Q: What does SG4 give for Hf₂Ir intermetallic [I4/mmm]?
A: The atomic volume is 18 Å3/atom.

Q: What does DFT (PBEsol) give for Pt₄Pd₄SiGe₃ [I4mm]?
A: The atomic volume is 15 Å3/atom.

Q: What does MACE-MPA-0 (machine-learned potential) give for La5TaNbO12 [C2]?
A: The atomic volume is 16 Å3/atom.

Task: estimate the PET-OMat-S (machine-learned potential) result for TiNi₆Ga intermetallic [P4/mmm].
Answer: atomic volume 12 Å3/atom

Q: What does DFT (r2SCAN) give for ScZr₂Zn₃ intermetallic [P4/mmm]?
A: The atomic volume is 18 Å3/atom.

Q: What does WC give for ordered Hg₀.₅Zn₀.₅Se [I4̄2d]?
A: The atomic volume is 26 Å3/atom.

Task: estimate the rev-vdW-DF2 result for AsSeCl [P21/m].
Answer: atomic volume 25 Å3/atom

Task: estimate the hybrid DFT (HSE06) result for Ba₂ScTaO₆ (barium scandium tantalum oxide) [P4/mmm].
Answer: atomic volume 14 Å3/atom

Q: What does hybrid DFT (HSE06) give for NaCd₂InS₄ (sodium cadmium indium sulfide) [I4̄2m]?
A: The atomic volume is 26 Å3/atom.

Q: What does MACE-MPA-0 (machine-learned potential) give for Be₂Hf intermetallic [P6/mmm]?
A: The atomic volume is 13 Å3/atom.

Task: estimate the r2SCAN+rVV10 result for SnSeO₅ [C2/c].
Answer: atomic volume 14 Å3/atom

Q: What does PET-OMat-S (machine-learned potential) give for Sn₃Co₂Fe₂Cu₂Ge [Pmm2]?
A: The atomic volume is 15 Å3/atom.

Task: estimate the DFT (r2SCAN) result for Sr2Mn2SnO8 [C2/m].
Answer: atomic volume 13 Å3/atom

Task: estimate the r2SCAN+rVV10 result for TlMoOI₄ [C2] (remark: not the ground state).
Answer: atomic volume 32 Å3/atom

Q: What does hybrid DFT (HSE06) give for ordered Ta₀.₆₂₅Nb₀.₃₇₅N [Amm2]?
A: The atomic volume is 10 Å3/atom.

Q: What does PET-OMat-S (machine-learned potential) give for Co₄Pd₃ intermetallic [Immm]?
A: The atomic volume is 13 Å3/atom.